Computed values

With GFN1-xTB (tight binding), we obtain for Si-site Ga (Ga_Si) (site 2 of 4) in trigonal WSi4C5 (P3m1) (1 out of 16) a density of states within about 0.4 eV of the Fermi level of 0.215 states/eV per atom.
With PBEsol, we obtain for Ba5Ag (P4/mmm) a bulk modulus of 11 GPa.
With PBEsol+DMFT, we obtain for monoclinic Ca2Mn3O8 (C2/m) (remark: not the ground state) a largest lasting moment of a d shell in the paramagnet of 2.948 μB and a largest instantaneous moment of a d shell of 3.142 μB.
With LDA, we obtain for cubic ordered Mg0.25Cd0.75Se (P-43m) a mean electron mass of 0.08 electron masses.
With optPBE-vdW, we obtain for monoclinic ZrSn2SSe5 (Cm) (remark: doubtful: it includes the strain energy of another functional's geometry) an energy of formation of -0.67 eV per atom.
With LDA, we obtain for the (110) facet of cubic MgRuRhSi (F-43m) (film 8.4 angstroms in thickness) (remark: doubtful: it includes the strain energy of another functional's geometry) a surface energy of 2.14 J/m².
With r²SCAN, we obtain for tetragonal ZrNbMn2 (P4/mmm) a net moment of 0.12 μB per atom.
Calculations on the (001) surface of TiNb2 (I4/mmm) (9.6 Å film) with HSEsol (remark: doubtful: it includes the strain energy of another functional's geometry) yield a surface energy of 2.67 J/m².